Relaxed structures from a DFT study of interstitial O near the interface of amorphous HfO2 on amorphous In2O3

They can include metastable forms and reference structures, such as a clean host or a free molecule. Learned potentials proposed many of the starting structures, and made any amorphous part.

A periodic cell (Hf40In52O159, charge +1, net moment 1 μB), relaxed in r2SCAN:
251
Lattice="11 0 0 0 11 0 0 0 26.2338" pbc="T T T"
O 10.891 9.511 0.004
Hf 7.731 8.165 0.201
O 5.853 9.49 0.243
Hf 5.579 5.502 0.287
O 9.535 7.175 0.266
O 10.978 4.606 0.408
O 3.895 6.465 0.546
In 9.843 0.249 0.642
O 1.071 0.854 0.557
In 1.813 5.711 0.556
O 7.736 0.9 0.753
O 2.725 3.692 0.977
O 2.805 9.684 1.107
In 5.733 0.358 1.377
In 0.764 2.922 1.372
In 4.341 8.313 1.405
O 3.791 1.291 1.579
O 6.497 7.226 1.633
O 8.671 9.369 1.66
O 9.909 2.024 1.89
In 10.73 8.334 1.876
In 7.922 2.888 2.025
O 5.63 4.615 2.064
O 1.516 7.254 2.073
In 2.131 0.164 2.424
In 4.219 3.094 2.65
O 6.106 2.026 2.651
O 1.021 4.746 2.874
O 0.203 10.201 3.03
O 8.222 4.703 3.158
O 5.6 10.164 3.201
O 1.361 1.955 3.267
In 7.483 9.213 3.317
In 6.407 6.011 3.436
O 4.293 7.484 3.399
In 10.168 5.348 3.578
O 10.016 7.438 3.702
In 2.381 6.453 3.764
In 10.297 1.486 3.921
O 8.267 2.016 4.081
O 3.55 4.539 4.113
O 7.152 7.614 4.498
O 2.683 10.575 4.481
In 6.318 0.966 4.556
O 4.304 2.02 4.63
In 1.661 3.58 4.59
O 10.483 3.48 4.827
In 4.233 9.057 4.835
O 7.854 10.47 4.926
In 0.798 9.624 4.991
O 2.232 8.06 5.271
In 8.203 3.693 5.359
O 6.367 5.065 5.392
O 1.375 5.558 5.528
In 8.948 7.531 5.616
O 10.728 0.531 5.692
O 9.246 5.499 5.732
In 4.78 3.728 5.795
In 3.194 0.875 6.127
O 5.09 10.7 6.137
O 6.672 2.442 6.178
O 10.306 8.994 6.318
O 1.817 2.595 6.447
O 4.607 7.926 6.636
In 8.986 10.625 6.626
In 10.864 4.696 6.816
In 2.604 6.726 6.967
In 5.998 6.346 7.137
O 4.155 5.197 7.229
O 7.587 7.854 7.208
O 4.216 2.334 7.44
O 9.677 3.043 7.499
In 0.34 1.549 7.565
O 10.508 7.04 7.646
O 1.89 10.879 7.594
In 6.028 1.403 7.854
In 5.701 9.366 7.852
O 1.51 4.981 8.115
O 7.407 10.786 8.06
O 10.133 0.038 8.405
O 9.868 6.144 8.449
In 2.96 3.583 8.511
O 7.253 5.2 8.632
O 1.69 7.619 8.621
In 0.358 9.23 8.594
O 4.71 10.971 8.977
O 5.877 7.699 9.133
In 8.06 7.261 9.194
O 1.507 2.142 9.376
In 8.736 3.546 9.356
In 2.666 0.314 9.597
O 6.619 2.4 9.594
O 9.529 8.789 9.688
In 0.967 5.91 9.876
In 8.634 10.798 9.995
O 10.485 4.396 10.091
O 4 4.218 10.163
In 6.005 4.459 10.185
O 1.36 9.931 10.407
O 9.324 1.82 10.613
In 5.592 0.822 10.833
O 6.668 10.005 10.834
In 0.33 2.801 11.123
O 3.5 7.396 11.244
In 5.591 8.015 11.2
O 3.615 1.092 11.321
O 7.822 4.276 11.295
O 7.849 7.357 11.273
O 0.442 7.124 11.451
O 1.7 4.72 11.583
O 5.715 5.896 11.727
In 9.681 8.25 11.824
In 1.957 8.6 11.903
In 3.671 5.406 12.024
O 9.037 10.283 12.042
In 8.279 2.598 12.43
O 6.722 1.214 12.486
O 1.006 1.612 12.787
In 7.64 5.854 12.771
O 10.221 3.661 12.878
In 3.064 2.199 13.012
In 0.2 5.491 12.986
O 4.453 3.683 13.131
O 5.798 8.692 13.194
In 7.155 10.27 13.18
O 0.206 9.01 13.299
O 9.483 6.776 13.422
O 3.122 9.064 13.563
In 10.296 10.854 13.582
O 9.256 1.59 14.027
O 7.209 3.514 14.175
O 3.973 6.095 14.176
O 1.558 4.004 14.258
O 3.663 1.01 14.601
Hf 0.144 2.652 14.596
O 6.678 6.042 14.598
O 8.804 9.398 14.626
Hf 5.393 4.322 14.829
O 0.777 6.457 14.769
Hf 4.529 8.114 14.753
In 2.249 10.444 14.819
O 6.892 0.361 15.135
O 0.506 0.549 15.173
Hf 10.456 8.004 15.158
Hf 2.43 5.521 15.541
Hf 7.942 2.221 15.621
O 9.691 3.637 15.655
O 1.203 8.853 15.727
O 6.235 8.465 15.818
O 3.588 3.866 15.935
O 3.874 9.763 16.084
Hf 4.931 0.639 16.197
O 5.902 2.618 16.258
O 9.208 6.536 16.263
O 3.356 7.204 16.351
Hf 7.143 6.84 16.473
Hf 8.063 10.074 16.484
O 9.141 0.823 16.583
O 0.908 2.466 16.604
O 5.696 5.362 16.731
O 10.015 9.319 16.876
Hf 9.402 4.74 17.29
Hf 0.099 0.799 17.415
O 1.748 5.076 17.387
Hf 2.272 8.541 17.397
O 8.046 3.235 17.481
O 6.255 10.736 17.481
O 3.657 1.18 17.625
Hf 2.577 3.14 17.658
O 7.819 8.374 17.779
O 1.506 10.429 17.887
Hf 6.251 3.991 18.023
O 0.663 7.497 18.129
O 7.658 5.619 18.257
O 4.408 3.445 18.563
O 10.615 4.466 18.793
Hf 9.917 8.627 18.811
O 8.493 10.387 18.806
O 10.077 1.583 19.04
O 1.497 1.69 18.959
Hf 6.577 9.684 19.126
O 3.172 9.057 19.208
Hf 2.928 0.167 19.375
Hf 1.216 5.839 19.374
O 5.838 7.847 19.38
O 2.137 3.905 19.648
O 3.157 6.279 19.576
O 9.076 7.189 19.899
O 4.97 10.735 19.905
Hf 0.241 2.943 20.142
O 6.14 4.476 20.093
Hf 7.154 6.409 20.216
O 10.508 9.905 20.244
Hf 8.949 0.603 20.424
Hf 4.096 3.68 20.53
Hf 4.036 7.678 20.515
O 7.214 1.805 20.587
O 0.526 7.422 20.655
O 3.673 1.712 20.787
O 7.198 10.247 21.052
O 0.294 4.915 21.193
O 1.937 10.758 21.209
O 9.588 2.491 21.349
O 8.438 5.138 21.293
Hf 5.632 0.785 21.528
O 5.49 6.656 21.521
Hf 0.859 9.103 21.724
Hf 7.465 3.489 21.832
Hf 9.915 6.532 21.835
O 1.098 2.47 21.997
O 3.207 4.737 21.99
O 7.814 7.601 21.981
O 2.8 8.064 22.053
O 5.383 2.857 22.151
O 9.341 0.123 22.371
O 10.027 8.526 22.635
O 4.272 10.925 22.722
Hf 2.485 1.064 22.816
Hf 8.062 9.56 22.875
Hf 1.332 4.447 23.026
O 6.481 4.781 23.206
O 0.653 6.456 23.224
Hf 10.248 1.78 23.287
Hf 6.518 6.802 23.376
O 6.803 0.324 23.513
O 8.229 2.784 23.521
Hf 4.46 4.399 23.611
O 6.181 8.831 23.637
O 0.83 0.592 23.823
O 3.005 2.826 23.809
O 1.173 9.037 23.812
O 9.207 6.288 23.888
O 10.773 3.648 24.014
O 4.596 6.428 24.006
Hf 2.647 7.312 24.008
O 2.512 5.233 24.516
Hf 5.048 10.307 24.526
Hf 10.489 7.875 24.677
O 8.602 9.024 24.792
O 3.156 0.429 24.858
O 3.546 8.913 24.911
O 9.374 1.116 25.026
Hf 7.45 1.767 25.095
In 9.405 4.744 25.302
O 6.924 6.566 25.421
O 4.992 3.881 25.506
Hf 1.797 10.087 25.542
O 5.5 1.135 25.574
O 1.299 7.393 25.607
In 3.551 2.245 25.859
O 7.85 3.608 26.187

A periodic cell (Hf40In52O159, charge +1, net moment 1 μB), relaxed in r2SCAN:
251
Lattice="11 0 0 0 11 0 0 0 26.2338" pbc="T T T"
O 10.88 9.441 0.024
Hf 7.731 8.112 0.196
O 5.867 9.44 0.249
Hf 5.657 5.405 0.338
O 9.535 7.113 0.27
O 0.016 4.52 0.438
In 1.873 5.586 0.446
In 9.791 0.169 0.604
O 1.075 0.743 0.566
O 3.943 6.354 0.599
O 7.729 0.86 0.713
O 2.712 3.602 0.986
O 2.742 9.524 1.178
In 0.752 2.775 1.277
In 4.401 8.256 1.339
In 5.779 0.295 1.402
O 3.807 1.192 1.59
O 6.562 7.143 1.652
O 8.654 9.346 1.654
O 9.898 1.92 1.868
In 10.659 8.305 1.913
In 7.95 2.878 2.063
O 5.688 4.53 2.11
O 1.434 7.074 2.08
In 2.144 0.092 2.463
O 6.147 1.96 2.651
In 4.252 2.991 2.68
O 1.075 5 2.962
O 8.325 4.702 3.104
O 0.252 10.096 3.081
O 1.374 1.966 3.2
O 5.69 10.126 3.238
O 4.327 7.545 3.351
In 7.553 9.098 3.376
In 6.579 5.902 3.461
O 9.839 7.492 3.715
In 10.175 5.391 3.805
In 2.596 6.441 3.761
In 10.305 1.429 3.901
O 8.281 1.986 4.108
O 3.57 4.432 4.088
O 2.706 10.559 4.497
In 6.363 0.9 4.58
O 4.352 1.951 4.645
In 1.63 3.539 4.606
O 7.111 7.547 4.59
O 10.508 3.44 4.697
In 4.294 9.064 4.849
O 7.935 10.407 4.941
In 0.839 9.572 5.086
O 2.302 8.04 5.278
O 6.381 4.96 5.382
In 8.28 3.548 5.521
O 1.847 5.502 5.564
O 10.74 0.461 5.666
O 0.458 5.944 5.676
In 8.959 7.51 5.731
In 4.793 3.674 5.817
O 9.049 5.455 5.884
In 3.218 0.847 6.148
O 6.67 2.345 6.213
O 5.124 10.663 6.172
O 1.838 2.545 6.409
O 10.372 8.897 6.492
O 4.671 7.898 6.644
In 9.007 10.572 6.672
In 6.091 6.297 7.099
In 2.763 6.828 7.107
O 4.239 5.178 7.262
O 7.58 7.907 7.251
O 9.541 2.987 7.38
In 10.55 4.914 7.36
In 0.342 1.563 7.513
O 4.195 2.324 7.474
O 1.887 10.874 7.573
In 5.98 1.333 7.874
In 5.761 9.296 7.918
O 1.583 5.097 8.109
O 7.412 10.765 8.089
O 10.134 0.09 8.402
In 2.949 3.634 8.516
O 10.113 6.635 8.462
O 7.298 5.137 8.589
In 0.302 9.206 8.618
O 1.769 7.756 8.652
O 4.694 10.918 9
In 8.225 7.18 9.17
O 5.924 7.604 9.158
O 1.509 2.157 9.334
In 8.607 3.382 9.329
In 2.635 0.307 9.574
O 6.597 2.371 9.596
O 10.461 4.286 9.683
In 0.796 6.093 9.772
O 9.511 8.895 9.761
In 8.602 10.806 10.014
O 4.015 4.18 10.188
In 6.005 4.514 10.156
O 1.301 9.989 10.456
O 9.316 1.789 10.644
O 6.661 9.986 10.845
In 5.562 0.781 10.859
In 0.324 2.918 11.025
In 5.647 7.988 11.208
O 3.583 1.071 11.317
O 7.827 4.264 11.258
O 7.881 7.312 11.253
O 3.528 7.413 11.277
O 1.602 4.766 11.465
O 0.428 7.177 11.485
O 5.71 5.872 11.757
In 9.652 8.286 11.864
In 1.971 8.622 11.885
In 3.624 5.403 11.969
O 9.003 10.314 12.097
In 8.246 2.597 12.42
O 6.695 1.202 12.501
O 0.96 1.651 12.71
O 10.208 3.709 12.785
In 7.659 5.827 12.767
In 3.053 2.186 12.993
In 0.208 5.534 12.983
O 4.391 3.706 13.124
O 5.796 8.701 13.21
In 7.171 10.27 13.24
In 10.511 0.055 13.273
O 0.177 9.087 13.31
O 9.48 6.791 13.437
O 3.095 9.096 13.567
O 9.265 1.613 14.001
O 7.184 3.551 14.137
O 1.533 4.033 14.215
O 3.961 6.102 14.174
O 3.645 1.03 14.599
Hf 0.11 2.7 14.59
O 6.689 6.067 14.587
Hf 4.503 8.12 14.736
O 8.694 9.284 14.706
Hf 5.359 4.365 14.802
O 0.775 6.51 14.753
In 2.229 10.46 14.843
O 6.886 0.398 15.144
O 0.494 0.593 15.108
Hf 10.424 8.076 15.139
Hf 2.403 5.553 15.533
Hf 7.925 2.261 15.591
O 9.672 3.704 15.614
O 1.181 8.876 15.741
O 3.559 3.891 15.925
O 6.136 8.457 15.877
O 3.848 9.79 16.093
Hf 4.918 0.653 16.193
O 5.887 2.652 16.236
O 9.234 6.584 16.287
O 3.322 7.219 16.345
Hf 7.139 6.876 16.442
Hf 8.073 10.126 16.484
O 9.122 0.892 16.576
O 0.871 2.484 16.591
O 5.681 5.396 16.707
O 10.053 9.467 16.911
Hf 9.398 4.781 17.279
Hf 0.069 0.787 17.384
O 8.034 3.279 17.445
O 1.713 5.095 17.38
Hf 2.256 8.558 17.396
O 6.242 10.758 17.479
O 3.657 1.212 17.623
Hf 2.553 3.157 17.641
O 7.847 8.411 17.76
O 1.523 10.458 17.872
Hf 6.231 4.021 17.989
O 7.643 5.649 18.239
O 0.643 7.526 18.151
O 4.386 3.487 18.546
O 10.594 4.474 18.798
Hf 9.894 8.649 18.794
O 8.468 10.418 18.822
O 1.489 1.706 18.945
O 10.077 1.567 19.041
Hf 6.566 9.697 19.116
O 3.165 9.068 19.207
Hf 2.918 0.184 19.359
Hf 1.199 5.85 19.372
O 5.844 7.854 19.368
O 2.12 3.918 19.643
O 3.144 6.284 19.582
O 9.075 7.196 19.901
O 4.959 10.742 19.9
Hf 0.232 2.943 20.126
O 6.141 4.472 20.079
Hf 7.156 6.408 20.201
O 10.493 9.894 20.252
Hf 8.941 0.605 20.433
Hf 4.086 3.689 20.516
Hf 4.034 7.69 20.498
O 7.206 1.799 20.6
O 0.534 7.412 20.685
O 3.672 1.722 20.775
O 7.177 10.238 21.066
O 0.278 4.913 21.201
O 1.931 10.761 21.203
O 9.582 2.492 21.347
O 8.43 5.14 21.294
Hf 5.616 0.786 21.52
O 5.489 6.654 21.5
Hf 0.853 9.105 21.727
Hf 7.456 3.491 21.829
Hf 9.908 6.532 21.837
O 1.093 2.473 21.995
O 3.196 4.716 22.002
O 7.818 7.591 22
O 2.81 8.08 22.05
O 5.375 2.858 22.15
O 9.327 0.118 22.38
O 10.033 8.519 22.653
O 4.267 10.926 22.732
Hf 2.462 1.047 22.82
Hf 8.058 9.549 22.882
Hf 1.318 4.432 23.012
O 6.47 4.773 23.211
O 0.673 6.448 23.234
Hf 10.236 1.783 23.281
Hf 6.481 6.794 23.359
O 6.801 0.311 23.538
O 8.216 2.779 23.52
Hf 4.457 4.368 23.615
O 6.175 8.821 23.641
O 0.805 0.584 23.804
O 3.018 2.785 23.826
O 1.185 9.017 23.831
O 9.241 6.263 23.906
O 10.774 3.643 24.031
O 4.56 6.413 23.955
Hf 2.648 7.295 23.985
O 2.506 5.199 24.528
Hf 5.043 10.293 24.519
Hf 10.499 7.844 24.683
O 8.61 9 24.803
O 3.133 0.365 24.882
O 9.373 1.133 25.029
O 3.567 8.859 24.953
Hf 7.435 1.761 25.092
In 9.418 4.737 25.347
O 6.893 6.546 25.407
O 4.999 3.842 25.511
O 5.491 1.097 25.589
O 1.326 7.361 25.633
Hf 1.807 10.004 25.592
In 3.58 2.182 25.867
O 7.826 3.625 26.213

A periodic cell (Hf40In52O159, charge +1, net moment 1 μB), relaxed in r2SCAN:
251
Lattice="11 0 0 0 11 0 0 0 26.2338" pbc="T T T"
O 7.775 3.671 0.009
O 10.883 9.459 0.017
Hf 7.75 8.098 0.223
O 9.556 7.117 0.26
O 5.856 9.417 0.293
O 10.996 4.532 0.393
Hf 5.729 5.375 0.365
In 1.849 5.62 0.496
O 3.994 6.327 0.519
In 9.808 0.193 0.604
O 1.056 0.793 0.57
O 7.715 0.879 0.733
O 2.737 3.62 0.997
O 2.749 9.629 1.105
In 4.269 8.242 1.224
In 5.742 0.299 1.416
In 0.754 2.858 1.403
O 3.789 1.216 1.606
O 6.693 7.021 1.63
O 8.701 9.347 1.66
O 9.899 1.923 1.89
In 10.771 8.269 1.901
O 1.555 7.14 2.044
In 7.93 2.815 2.06
O 5.577 4.576 2.186
In 2.135 0.088 2.453
O 6.096 1.987 2.652
In 4.189 3.04 2.697
O 1.014 4.61 2.851
O 0.278 10.05 3.13
O 8.245 4.617 3.182
O 1.351 1.849 3.284
O 4.405 7.568 3.273
O 5.739 10.177 3.29
In 7.606 9.155 3.374
In 6.543 5.948 3.474
In 10.179 5.252 3.581
In 2.608 6.475 3.668
O 9.94 7.351 3.677
In 10.273 1.333 3.912
O 8.258 1.917 4.083
O 3.425 4.554 4.233
O 2.775 10.545 4.504
In 6.372 0.939 4.58
O 4.305 2.068 4.638
In 1.548 3.489 4.597
O 7.186 7.581 4.568
O 10.428 3.351 4.731
In 4.398 9.092 4.796
O 7.987 10.406 4.968
O 0.961 5.781 5.068
In 0.939 9.577 5.121
O 2.457 7.999 5.258
O 6.4 5.051 5.42
In 8.324 3.553 5.461
O 10.77 0.419 5.695
In 9.032 7.448 5.666
In 4.797 3.766 5.821
O 9.237 5.412 5.878
In 3.244 0.9 6.125
O 6.67 2.436 6.177
O 0.756 6.377 6.237
O 5.183 10.787 6.161
O 1.829 2.609 6.445
O 10.462 8.829 6.476
O 4.773 8.02 6.643
In 9.05 10.482 6.691
In 6.131 6.363 7.122
In 2.868 6.967 7.142
O 4.211 5.302 7.236
O 7.699 7.907 7.244
O 9.53 2.932 7.428
In 0.338 1.538 7.507
O 4.225 2.399 7.452
In 10.485 4.873 7.498
O 1.94 10.899 7.532
In 6.001 1.365 7.816
In 5.826 9.353 7.961
O 1.567 5.068 8.057
O 7.448 10.803 8.087
O 10.175 0.025 8.414
In 2.924 3.613 8.509
O 10.184 6.66 8.549
O 7.33 5.145 8.591
O 1.845 7.761 8.72
In 0.288 9.128 8.657
O 4.701 10.954 8.963
O 5.956 7.601 9.129
In 8.259 7.169 9.187
O 1.5 2.142 9.338
In 8.593 3.331 9.354
In 2.635 0.29 9.555
O 6.587 2.373 9.576
O 10.453 4.275 9.701
In 0.88 6.07 9.8
O 9.508 8.884 9.798
In 8.613 10.793 10.024
O 4.009 4.224 10.147
In 6.008 4.517 10.139
O 1.31 9.973 10.449
O 9.323 1.762 10.662
In 5.569 0.768 10.826
O 6.652 9.964 10.769
In 0.322 2.893 11.037
In 5.662 7.976 11.197
O 3.589 1.067 11.291
O 7.818 4.238 11.259
O 7.881 7.297 11.264
O 3.538 7.408 11.278
O 1.614 4.749 11.458
O 0.445 7.166 11.498
O 5.717 5.863 11.746
In 9.653 8.268 11.889
In 1.979 8.62 11.894
In 3.637 5.399 11.976
O 8.985 10.297 12.111
In 8.237 2.581 12.434
O 6.696 1.173 12.476
O 0.965 1.637 12.719
O 10.209 3.699 12.779
In 7.66 5.805 12.773
In 3.064 2.164 12.981
In 0.209 5.524 12.992
O 4.391 3.697 13.116
O 5.795 8.704 13.194
In 10.493 0.037 13.299
O 0.178 9.079 13.314
In 7.168 10.264 13.267
O 9.479 6.771 13.443
O 3.099 9.104 13.568
O 9.265 1.609 14.008
O 7.18 3.54 14.134
O 1.523 4.041 14.214
O 3.962 6.099 14.167
O 3.652 1.027 14.596
Hf 0.112 2.694 14.596
O 6.687 6.058 14.587
Hf 4.503 8.121 14.735
O 8.707 9.29 14.711
Hf 5.355 4.359 14.807
O 0.777 6.514 14.757
In 2.232 10.464 14.852
O 6.89 0.4 15.146
O 0.493 0.59 15.114
Hf 10.43 8.075 15.159
Hf 2.403 5.553 15.535
Hf 7.926 2.261 15.603
O 9.668 3.7 15.613
O 1.187 8.88 15.743
O 3.558 3.89 15.92
O 6.144 8.46 15.858
O 3.854 9.79 16.093
Hf 4.918 0.654 16.201
O 5.887 2.653 16.237
O 9.23 6.584 16.285
O 3.326 7.222 16.337
Hf 7.138 6.878 16.445
Hf 8.078 10.126 16.496
O 9.124 0.894 16.582
O 0.871 2.484 16.59
O 5.678 5.396 16.706
O 10.056 9.465 16.918
Hf 9.393 4.781 17.281
Hf 0.071 0.791 17.398
O 1.712 5.093 17.375
Hf 2.26 8.557 17.402
O 8.031 3.278 17.451
O 6.245 10.761 17.48
O 3.653 1.214 17.623
Hf 2.551 3.158 17.648
O 7.844 8.414 17.753
O 1.524 10.458 17.873
Hf 6.229 4.024 17.995
O 0.641 7.524 18.134
O 7.64 5.652 18.236
O 4.384 3.486 18.548
O 10.591 4.476 18.792
Hf 9.903 8.651 18.808
O 8.469 10.418 18.825
O 1.485 1.709 18.944
O 10.073 1.575 19.046
Hf 6.565 9.703 19.124
O 3.168 9.081 19.203
Hf 2.917 0.188 19.368
Hf 1.194 5.851 19.37
O 5.839 7.863 19.354
O 2.12 3.922 19.64
O 3.133 6.305 19.558
O 9.059 7.21 19.9
O 4.962 10.754 19.901
Hf 0.228 2.949 20.134
O 6.137 4.475 20.079
Hf 7.148 6.416 20.203
O 10.495 9.91 20.251
Hf 8.937 0.611 20.44
Hf 4.09 3.689 20.523
Hf 4.027 7.696 20.494
O 7.205 1.809 20.605
O 0.513 7.425 20.657
O 3.666 1.724 20.784
O 7.179 10.248 21.069
O 0.277 4.917 21.191
O 1.926 10.768 21.205
O 8.428 5.142 21.283
O 9.576 2.496 21.357
Hf 5.62 0.792 21.529
O 5.481 6.665 21.479
Hf 0.851 9.107 21.723
Hf 7.45 3.502 21.838
Hf 9.902 6.535 21.835
O 1.089 2.472 21.992
O 3.193 4.722 21.989
O 7.806 7.595 22
O 2.794 8.09 22.035
O 5.373 2.861 22.154
O 9.326 0.124 22.386
O 10.026 8.523 22.641
O 4.266 10.926 22.73
Hf 2.466 1.063 22.818
Hf 8.062 9.55 22.89
Hf 1.321 4.44 23.014
O 6.455 4.796 23.195
O 0.678 6.46 23.204
Hf 10.231 1.79 23.291
Hf 6.455 6.817 23.358
O 6.796 0.337 23.543
O 8.207 2.811 23.543
Hf 4.443 4.391 23.627
O 6.165 8.849 23.628
O 0.808 0.597 23.825
O 3.004 2.808 23.82
O 1.176 9.035 23.818
O 9.249 6.264 23.894
O 4.533 6.442 23.903
O 10.762 3.652 24.005
Hf 2.628 7.305 23.983
O 2.503 5.21 24.524
Hf 5.033 10.302 24.524
Hf 10.495 7.848 24.68
O 8.603 8.995 24.801
O 3.139 0.405 24.857
O 9.348 1.144 25.032
O 3.552 8.878 24.958
Hf 7.412 1.769 25.097
In 9.403 4.733 25.325
O 6.877 6.57 25.381
O 5.021 3.835 25.502
O 5.482 1.085 25.606
O 1.306 7.352 25.609
Hf 1.771 10.081 25.552
In 3.566 2.204 25.877

A periodic cell (Hf40In52O159, charge +1, net moment 1 μB), relaxed in r2SCAN:
251
Lattice="11 0 0 0 11 0 0 0 26.2338" pbc="T T T"
O 7.731 3.684 0.015
O 10.885 9.429 0.024
Hf 7.707 8.092 0.231
Hf 5.77 5.35 0.343
O 9.519 7.07 0.253
O 5.803 9.373 0.317
O 0.999 0.77 0.537
O 4.023 6.293 0.495
In 9.726 0.124 0.624
In 1.896 5.62 0.585
O 7.665 0.85 0.728
O 10.758 4.586 0.794
O 2.594 3.61 0.884
O 2.79 9.778 1.05
In 4.096 8.209 1.238
In 0.711 2.739 1.27
In 5.68 0.267 1.424
O 3.754 1.298 1.612
O 6.708 6.951 1.584
O 8.7 9.328 1.66
O 9.854 1.879 1.884
In 10.873 8.3 1.896
O 1.806 7.352 1.978
In 7.882 2.815 2.052
O 5.588 4.529 2.146
In 2.119 0.126 2.47
O 6.095 1.938 2.657
In 4.218 3.036 2.747
O 1.288 4.917 2.92
In 10.216 5.185 2.954
O 8.218 4.662 3.115
O 0.314 10.047 3.124
O 1.317 1.944 3.217
O 4.457 7.527 3.301
O 5.708 10.179 3.309
In 6.46 5.995 3.441
In 7.593 9.23 3.382
O 10.13 7.197 3.565
In 2.602 6.494 3.711
In 10.261 1.454 3.943
O 8.255 2.019 4.098
O 3.541 4.515 4.227
O 10.433 3.591 4.527
O 7.357 7.562 4.477
O 2.787 10.572 4.48
In 6.381 0.985 4.613
In 1.567 3.56 4.581
O 4.361 2.034 4.669
In 4.39 9.105 4.801
O 7.984 10.502 4.939
In 0.963 9.622 5.142
O 6.389 5.079 5.338
O 2.445 8.021 5.311
In 8.329 3.7 5.372
O 1.576 5.6 5.518
In 9.175 7.341 5.55
O 10.743 0.439 5.661
In 4.826 3.771 5.85
O 0.449 6.15 5.95
In 3.252 0.915 6.13
O 6.699 2.505 6.203
O 5.196 10.781 6.178
O 8.971 5.438 6.268
O 1.801 2.569 6.381
O 10.469 8.811 6.401
O 4.856 7.988 6.584
In 9.033 10.403 6.68
In 6.284 6.366 7.067
In 2.984 6.924 7.156
O 7.799 7.97 7.183
O 4.35 5.298 7.295
O 9.635 2.92 7.43
In 0.34 1.507 7.504
O 4.215 2.395 7.467
O 1.95 10.887 7.494
In 10.549 4.877 7.558
In 6.02 1.385 7.811
In 5.855 9.359 7.918
O 1.657 5.107 8.094
O 7.462 10.82 8.089
O 10.195 10.957 8.379
In 2.946 3.602 8.561
O 7.373 5.171 8.63
O 10.316 6.751 8.565
In 0.278 9.035 8.631
O 1.938 7.785 8.677
O 4.719 10.95 8.956
In 8.321 7.191 9.149
O 6.022 7.632 9.1
O 1.511 2.125 9.338
In 8.618 3.345 9.327
In 2.64 0.252 9.528
O 6.611 2.386 9.567
O 10.467 4.323 9.717
In 0.987 6.102 9.822
O 9.513 8.895 9.816
In 8.64 10.804 10.012
In 6.029 4.535 10.132
O 4.04 4.181 10.199
O 1.314 9.939 10.42
O 9.345 1.775 10.642
In 5.58 0.775 10.808
O 6.671 9.975 10.806
In 0.33 2.903 11.032
O 7.909 7.286 11.243
In 5.691 7.979 11.172
O 3.591 1.029 11.28
O 7.83 4.239 11.266
O 3.547 7.401 11.264
O 1.639 4.746 11.475
O 0.47 7.172 11.512
O 5.73 5.875 11.746
In 9.665 8.273 11.89
In 1.999 8.63 11.893
In 3.66 5.398 11.995
O 8.998 10.311 12.109
In 8.244 2.583 12.427
O 6.69 1.19 12.471
O 0.974 1.643 12.724
O 10.22 3.7 12.781
In 7.67 5.814 12.765
In 3.083 2.139 12.956
In 0.219 5.528 12.996
O 4.385 3.689 13.139
O 5.799 8.689 13.19
In 7.162 10.268 13.237
In 10.495 0.042 13.307
O 0.185 9.086 13.322
O 9.489 6.778 13.448
O 3.104 9.105 13.574
O 9.264 1.614 14.01
O 7.174 3.528 14.143
O 1.511 4.058 14.236
O 3.967 6.098 14.176
O 3.651 1.024 14.596
Hf 0.115 2.699 14.597
O 6.698 6.046 14.59
Hf 4.508 8.121 14.732
O 8.704 9.288 14.708
Hf 5.359 4.351 14.815
O 0.781 6.525 14.764
In 2.228 10.464 14.854
O 6.882 0.394 15.141
O 0.493 0.595 15.125
Hf 10.429 8.075 15.159
Hf 2.402 5.555 15.544
Hf 7.921 2.253 15.602
O 9.664 3.696 15.619
O 1.182 8.888 15.754
O 3.551 3.889 15.937
O 6.147 8.457 15.861
O 3.851 9.79 16.098
Hf 4.911 0.65 16.203
O 5.879 2.648 16.246
O 9.228 6.58 16.293
O 3.324 7.225 16.344
Hf 7.137 6.871 16.445
Hf 8.067 10.116 16.488
O 9.115 0.885 16.589
O 0.859 2.483 16.605
O 5.674 5.392 16.712
O 10.044 9.46 16.924
Hf 9.389 4.775 17.283
Hf 0.058 0.79 17.407
O 1.7 5.093 17.384
Hf 2.254 8.556 17.407
O 8.024 3.275 17.454
O 6.24 10.758 17.482
O 3.637 1.207 17.626
Hf 2.541 3.157 17.651
O 7.835 8.412 17.763
O 1.506 10.454 17.893
Hf 6.22 4.016 17.998
O 0.635 7.523 18.142
O 7.632 5.646 18.241
O 4.375 3.472 18.56
O 10.579 4.47 18.805
Hf 9.89 8.649 18.811
O 8.463 10.415 18.844
O 1.473 1.707 18.961
O 10.059 1.573 19.067
Hf 6.558 9.709 19.13
O 3.168 9.085 19.21
Hf 2.905 0.19 19.372
Hf 1.183 5.847 19.373
O 5.83 7.872 19.373
O 3.12 6.305 19.561
O 2.106 3.92 19.652
O 9.051 7.202 19.906
O 4.958 10.776 19.902
Hf 0.213 2.949 20.148
O 6.129 4.467 20.082
Hf 7.137 6.409 20.197
O 10.478 9.9 20.271
Hf 8.934 0.603 20.463
Hf 4.075 3.687 20.53
Hf 4.01 7.695 20.502
O 7.204 1.803 20.626
O 0.502 7.417 20.661
O 3.632 1.723 20.814
O 7.17 10.246 21.088
O 0.253 4.899 21.213
O 1.907 10.758 21.216
O 8.413 5.138 21.286
O 9.567 2.497 21.388
Hf 5.613 0.788 21.542
O 5.462 6.645 21.47
Hf 0.835 9.094 21.733
Hf 9.895 6.522 21.833
Hf 7.444 3.499 21.852
O 1.045 2.472 22.038
O 3.165 4.717 21.992
O 7.79 7.591 22.008
O 2.778 8.086 22.048
O 5.364 2.857 22.157
O 9.324 0.126 22.419
O 10.01 8.508 22.648
O 4.26 10.904 22.733
Hf 2.465 1.06 22.808
Hf 8.056 9.543 22.903
Hf 1.306 4.426 23.046
O 6.441 4.793 23.201
O 0.685 6.449 23.186
Hf 10.218 1.8 23.327
Hf 6.424 6.816 23.342
O 6.784 0.335 23.561
O 8.212 2.808 23.562
Hf 4.425 4.393 23.62
O 6.155 8.846 23.644
O 0.804 0.576 23.842
O 2.993 2.808 23.802
O 1.144 8.999 23.847
O 9.272 6.231 23.895
O 4.505 6.447 23.891
Hf 2.592 7.28 23.994
O 10.804 3.639 24.187
O 2.5 5.193 24.532
Hf 5.006 10.275 24.542
Hf 10.47 7.826 24.691
O 3.134 0.427 24.831
O 8.599 8.995 24.818
O 3.495 8.871 24.968
O 9.331 1.13 25.06
Hf 7.39 1.748 25.096
O 6.894 6.561 25.346
In 9.37 4.787 25.41
O 5.014 3.815 25.485
Hf 1.734 10.142 25.506
O 5.457 1.058 25.619
O 1.236 7.225 25.622
In 3.578 2.22 25.856
